Q: What does r²SCAN give for cubic CsRbO (cesium rubidium oxide) in F-43m (-1.5% biaxial strain in the (001) plane, other dimensions held) (remark: doubtful)?
A: The orientationally averaged effective hole mass (harmonic average) is 2.478 m₀.

Q: What does SevenNet-l3i5 (machine-learned potential) give for hexagonal NaAlSiO4 in P63?
A: The lowest optical phonon frequency at Γ (imaginary shown as negative) is -60.17 cm⁻¹.

Q: What does PBEsol give for LuBa2Cu3O7 in Pmmm (remark: doubtful)?
A: The density of states within about 0.4 eV of the Fermi energy is 0.317 states/eV per atom.

Task: estimate the r²SCAN+D3(BJ) result for 1T'-molybdenum ditelluride (+1% uniaxial strain along [010], other dimensions held).
Answer: density of states within about 0.4 eV of the Fermi energy 0.303 states/eV per atom, energy relative to the unstrained structure 0.815 meV/atom and stress along the uniaxial loading direction (positive for tension) 1.196 GPa

Q: What does PBE+D3 give for 2H-tin disulfide in P-3m1?
A: The formation enthalpy is -0.50 eV per atom.
As measured, SnS2 (P-3m1) has a formation enthalpy of -154 kJ/mol (298 K).

Task: estimate the PBE result for hexagonal PbGe (lead germanide) in P63/mmc (at 4.5 GPa).
Answer: length of lattice vector a 3.874 Å, ρ 9.322 g/cm³, ⟨d_NN⟩ 2.946 Å and minimum pair distance r_min around Pb sites 2.946 Å

Task: estimate the PET-OMat-S (machine-learned potential) result for rhombohedral ordered ZnSe0.875Te0.125 in R3m (+0.75% uniaxial strain along [0001]).
Answer: volume per atom 24.5 A^3/atom

Task: estimate the LAK result for an isolated sheet of thallium iodide (TlI) (+6% biaxial strain in its plane).
Answer: IP 5.84 eV

Q: What does vdW-DF-cx give for C40 chromium disilicide in P6222 (+3% uniaxial strain along [0001])?
A: The lowest optical phonon frequency at Γ (imaginary shown as negative) is 203.1 cm⁻¹.

Q: What does r²SCAN give for KLuAg8Sb4 in C2/m (at 4.5 GPa)?
A: The density of states within about 0.4 eV of the Fermi energy is 0.166 states/eV per atom.

Task: estimate the revPBE result for spinel CdIn2Se4 in Fd-3m (remark: doubtful: the gap is so narrow that the bands may be crossed or inverted).
Answer: computed lowest direct band-gap energy E_dir 0.225 eV
In experiments on CdIn2Se4 (α, P-42m), the smallest direct gap is 1.64 eV (optical absorption).

Q: What does vdW-DF-cx give for rhombohedral intermetallic Li4CaZnSn2 in R-3m?
A: The computed bandgap is 0.00 eV.